First-principles data

compound; method; remark; segregation energy from the energetically most favorable site in bulk copper (negative if exothermic) [eV]
diffusion of sulfur along the Σ3 (111)[1-10] symmetrical tilt grain boundary in face-centered cubic copper; PBEsol; the same calculation in r2SCAN missed its lab check; -0.01